Q: What does r2SCAN+D3(BJ)-ATM give for molybdenum on the niobium site (Mo_Nb) in BiNbO₄ (space group C2/c, #15) (1 in 4)?
A: The substitution energy is 3.1 eV.

Q: What does r2SCAN give for Al substituting for N in CN (space group Pnnm) (1 in 16)?
A: The substitution energy is 4.1 eV.

Task: estimate the MS1 result for arsenic on the phosphorus site (As_P) in lacroixite (NaAlPO₄F) (1 in 4) (remark: doubtful: it includes the strain energy of another functional's geometry).
Answer: substitution energy 4.0 eV

Q: What does N12 give for tantalum on the copper site (Ta_Cu) in chalcopyrite CuBS₂ (1 in 8) (remark: doubtful: it includes the strain energy of another functional's geometry)?
A: The substitution energy is 4.0 eV.

Q: What does PBEsol give for arsenic on the phosphorus site (As_P) (6-fold site) in HfCr₆P₄ (space group P-6m2, #187) (1 in 12) (remark: doubtful: the cells may be in different spin or electronic states, so their differences needn't come from the stated change)?
A: The substitution energy is 0.8 eV.

Task: estimate the vdW-DF-C09 result for oxygen on the nitrogen site (O_N) (site 2 of 2) in Sc₅ZrN₆ (space group C2/m, #12) (1 in 18) (remark: doubtful: it includes the strain energy of another functional's geometry).
Answer: substitution energy -2.1 eV

Task: estimate the MS0 result for silver on the zinc site (Ag_Zn) in LaZnIn (space group P6₃mc, #186) (1 in 8) (remark: doubtful: it includes the strain energy of another functional's geometry).
Answer: substitution energy 0.2 eV

Task: estimate the r2SCAN result for strontium on the barium site (Sr_Ba) in BaPt₄Si₄ (space group I4/m, #87) (1 in 4).
Answer: substitution energy 0.0 eV

Task: estimate the PBEsol result for antimony on the silicon site (Sb_Si) (site 1 of 3) in TiCo₆Si₆ (space group P-31m, #162) (1 in 18).
Answer: substitution energy 2.3 eV

Task: estimate the r2SCAN result for platinum on the gold site (Pt_Au) in BaAuCu (space group P-6m2, #187) (1 in 8) (remark: doubtful).
Answer: substitution energy -0.3 eV

Q: What does HSE06 give for indium on the tin site (In_Sn) in SnHg₃Se₄ (space group I-42m, #121) (1 in 4)?
A: The substitution energy is -0.6 eV.

Q: What does r2SCAN+D3(BJ) give for aluminum on the molybdenum site (Al_Mo) in TaWMo₂Se₈ (space group Imm2, #44) (1 in 4)?
A: The substitution energy is 2.8 eV.

Q: What does MACE-MPA-0 (machine-learned potential) give for Ta substituting for Hf in HfPtGa (space group P-62c) (1 in 12)?
A: The substitution energy is 1.4 eV.

Q: What does PBEsol give for Zr substituting for Ti (3-fold site) in Hf2Ti3N4 (space group P-3m1) (1 in 12)?
A: The substitution energy is 0.2 eV.

Task: estimate the MS0 result for tellurium on the bismuth site (Te_Bi) in R-phase BiFeO₃ (1 in 6) (remark: doubtful: it includes the strain energy of another functional's geometry).
Answer: substitution energy 1.3 eV

Task: estimate the PBEsol result for tungsten on the niobium site (W_Nb) in NbAsTe (space group C2/m, #12) (1 in 10).
Answer: substitution energy 1.9 eV

Task: estimate the HSE06 result for zirconium on the indium site (Zr_In) in InBi (space group P4/nmm, #129) (1 in 16) (remark: doubtful: it relaxed to a cell whose proportions differ from the given one's by over 8%).
Answer: substitution energy 0.0 eV

Task: estimate the PBEsol result for nickel on the platinum site (Ni_Pt) (site 1 of 2) in D0c Pt₃Al (1 in 24).
Answer: substitution energy 0.4 eV

Task: estimate the r2SCAN result for Ti substituting for Co in Heusler Co2MnGa (space group Fm-3m) (1 in 16).
Answer: substitution energy 0.1 eV

Task: estimate the N12 result for lutetium on the lanthanum site (Lu_La) in BaLa₂RuO₆ (space group R-3, #148) (1 in 8) (remark: doubtful: it includes the strain energy of another functional's geometry).
Answer: substitution energy 0.3 eV

Task: estimate the HSE06+D3(BJ) result for In substituting for Sc in ScSb3S6 (space group P21/m) (1 in 4) (remark: doubtful: it includes the strain energy of another functional's geometry).
Answer: substitution energy 4.5 eV

Task: estimate the PBEsol result for lead on the bismuth site (Pb_Bi) in Bi₂Sb₂Te₃ (space group R-3m, #166) (1 in 8).
Answer: substitution energy 0.4 eV

Q: What does vdW-DF2 give for Y substituting for Nb (6-fold site) in Nb3B2 (space group P4/mbm) (1 in 18) (remark: doubtful: it includes the strain energy of another functional's geometry)?
A: The substitution energy is 2.0 eV.

Task: estimate the r2SCAN result for yttrium on the lanthanum site (Y_La) in NaCaLaF₆ (space group P3, #143) (1 in 6).
Answer: substitution energy -0.1 eV

Task: estimate the PBEsol result for Bi substituting for Sn in Au4In2SnSb (space group I4/mmm) (1 in 4) (remark: doubtful).
Answer: substitution energy 0.3 eV

Q: What does r2SCAN+rVV10 give for manganese on the scandium site (Mn_Sc) (site 2 of 5) in YSc₅InN₇ (space group R3m, #160) (1 in 15) (remark: doubtful: it includes the strain energy of another functional's geometry)?
A: The substitution energy is 4.0 eV.

Task: estimate the r2SCAN result for dysprosium on the yttrium site (Dy_Y) in zircon-type YVO₄ (1 in 6) (remark: doubtful: it includes the strain energy of another functional's geometry).
Answer: substitution energy 0.4 eV

Q: What does vdW-DF2 give for Ni substituting for Mn (site 1 of 2) in Mn3Co4Si (space group I4/mmm) (1 in 12) (remark: doubtful: it includes the strain energy of another functional's geometry)?
A: The substitution energy is 0.5 eV.

Q: What does r2SCAN+SOC give for niobium on the zirconium site (Nb_Zr) in Zr₂N₂Te (space group P-3m1, #164) (1 in 12) (remark: doubtful: it includes the strain energy of another functional's geometry)?
A: The substitution energy is 2.1 eV.

Q: What does WC give for Ta substituting for Ca (11-fold site) in Ca2AuGe2 (space group C2/m) (1 in 12) (remark: doubtful: it includes the strain energy of another functional's geometry)?
A: The substitution energy is 3.3 eV.

Task: estimate the r2SCAN+SOC result for titanium on the vanadium site (Ti_V) (site 2 of 2) in V₂WMoSi₈ (space group P2/m, #10) (1 in 4).
Answer: substitution energy 0.2 eV

Q: What does vdW-DF2 give for tungsten on the molybdenum site (W_Mo) (site 1 of 2) in Hg₂Mo₂O₇ (space group P-1, #2) (1 in 8) (remark: doubtful: it includes the strain energy of another functional's geometry)?
A: The substitution energy is -0.8 eV.